First-principles data

monoclinic HfO2 in P21/c, Sr–H complex (Sr_Hf–H_i), charge 0, spin 1/2, about C1 symmetry, nucleus: Hf with 7 O at 2.02 to 2.44 Å, 2.03 Å from the atom with the most spin; PBEsol on HSE06 geometries (remark: this charge is never the stable one; the isotropic part lacks core polarization); isotropic component of the ¹⁷⁷Hf hyperfine tensor -16.8 MHz; ¹⁷⁷Hf anisotropic hyperfine parameter b (A∥ = a + 2b) -0.71 MHz